Au₅ZnGa in Cmcm, no. 63 by r2SCAN → theoretical density 15.34 g/cm3, E_hull (compound itself excluded from the hull) 23 meV/atom, energy of cohesion 3.19 eV/atom, Fermi-level density of states 0.27 per eV per atom
Ba₃YMg₄ in P4/mmm, no. 123 by r2SCAN → theoretical density 3.30 g/cm3, E_hull (compound itself excluded from the hull) 42 meV/atom, energy of cohesion 2.17 eV/atom, Fermi-level density of states 0.70 per eV per atom
BaAg₂GeS₄ in I-42m, no. 121 by r2SCAN → theoretical density 4.85 g/cm3, E_hull (compound itself excluded from the hull) -33 meV/atom, energy of cohesion 3.87 eV/atom [expt.: density 4.898 g/cm³ (tetragonal, calculated from X-ray cell)]
KWSbO₆ in Ima2, no. 46 by r2SCAN → theoretical density 5.34 g/cm3, E_hull (compound itself excluded from the hull) -27 meV/atom, energy of cohesion 5.20 eV/atom [expt.: KWSbO6 (pyrochlore-related, Fd-3m): density 5.4886 g/cm³ (powder, calculated from X-ray cell)]
Sc₃₅AlSb₁₈P₁₈ in P3m1, no. 156 by r2SCAN → theoretical density 4.57 g/cm3, E_hull (compound itself excluded from the hull) 42 meV/atom, energy of cohesion 4.83 eV/atom, Fermi-level density of states 0.27 per eV per atom
Ca₃PbTi₄O₁₂ in Pm, no. 6 by r2SCAN → theoretical density 5.13 g/cm3, E_hull (compound itself excluded from the hull) 19 meV/atom, energy of cohesion 6.30 eV/atom
SbSiTe₃ in R-3, no. 148 by r²SCAN+rVV10 → theoretical density 5.46 g/cm3, E_hull (compound itself excluded from the hull) -25 meV/atom, energy of cohesion 3.16 eV/atom
YNi₂Ga₅ in Immm, no. 71 by PBEsol → theoretical density 7.32 g/cm3, E_hull (compound itself excluded from the hull) 43 meV/atom, Fermi-level density of states 0.30 per eV per atom
Al₂CS in I-42d, no. 122 by r2SCAN → theoretical density 2.67 g/cm3, E_hull (compound itself excluded from the hull) -23 meV/atom, energy of cohesion 5.16 eV/atom
Mg₄Sn₂N in I4₁/amd, no. 141 by r2SCAN → theoretical density 4.44 g/cm3, energy of cohesion 2.94 eV/atom, Fermi-level density of states 0.333 per eV per atom
Zr2CBi in P63/mmc, no spin by r2SCAN → theoretical density 8.89 g/cm3, energy of cohesion 6.07 eV/atom, Fermi-level density of states 0.454 per eV per atom
spinel calcium chromite by r²SCAN+U → theoretical density 4.21 g/cm3, E_hull (compound itself excluded from the hull) 67 meV/atom [expt.: CaCr2O4 (phase not stated): density 4.8 g/cm³ (pycnometry)]
GaAlSb2 in I-42d by r²SCAN+rVV10 → theoretical density 4.90 g/cm3, E_hull (compound itself excluded from the hull) 3 meV/atom, energy of cohesion 3.31 eV/atom
BaSr₃Ti₄O₁₂ in Amm2, no. 38 by HSE06 → theoretical density 5.37 g/cm3
Tl₂HgTe₂ in Pbam, no. 55 by r²SCAN+rVV10 → theoretical density 8.39 g/cm3, E_hull (compound itself excluded from the hull) 60 meV/atom, energy of cohesion 2.31 eV/atom
La₂CuSi₂ in C2/m, no. 12 by r2SCAN → theoretical density 5.81 g/cm3, E_hull (compound itself excluded from the hull) 73 meV/atom, energy of cohesion 4.88 eV/atom, Fermi-level density of states 0.45 per eV per atom
WC-type niobium(III) nitride by r²SCAN+rVV10 → theoretical density 8.22 g/cm3, E_hull (compound itself excluded from the hull) -109 meV/atom, energy of cohesion 7.19 eV/atom, Fermi-level density of states 0.08 per eV per atom [expt.: NbN (fcc, Fm-3m): density 8.47 g/cm³; NbN (phase not stated): cohesive energy 347 kcal/mol]
stannite Cu₂BeSnSe₄ in I-42m, no. 121 by r²SCAN+rVV10 → theoretical density 5.58 g/cm3, E_hull (compound itself excluded from the hull) 31 meV/atom, energy of cohesion 3.77 eV/atom
BiSbTe₃ in R3m, no. 160 by r²SCAN+rVV10 → theoretical density 6.98 g/cm3, E_hull (compound itself excluded from the hull) 4 meV/atom, energy of cohesion 2.77 eV/atom
V5Mn6Ga in Immm, no spin by r2SCAN → theoretical density 7.76 g/cm3, energy of cohesion 3.89 eV/atom, Fermi-level density of states 1.053 per eV per atom
Sr₂AgGe₂ in C2/m, no. 12 by r2SCAN → theoretical density 5.32 g/cm3, E_hull (compound itself excluded from the hull) 12 meV/atom, energy of cohesion 3.43 eV/atom, Fermi-level density of states 0.41 per eV per atom
Ta₈Pd₃₆Ag₄C in P4mm, no. 99, no spin by r2SCAN → theoretical density 12.78 g/cm3, energy of cohesion 5.03 eV/atom, Fermi-level density of states 0.229 per eV per atom
V₅₄O in P-4m2, no. 115, no spin by r2SCAN → theoretical density 6.34 g/cm3, energy of cohesion 4.70 eV/atom, Fermi-level density of states 1.501 per eV per atom
Eu₃In in P6₃/mmc, no. 194 by r²SCAN+rVV10 → theoretical density 7.32 g/cm3, E_hull (compound itself excluded from the hull) 13 meV/atom, energy of cohesion 2.82 eV/atom, Fermi-level density of states 0.65 per eV per atom